First-principles data

[DFT (r2SCAN)] rhombohedral Ir₃Ti (space group R3̄m): net spin moment = 0.00 μB per atom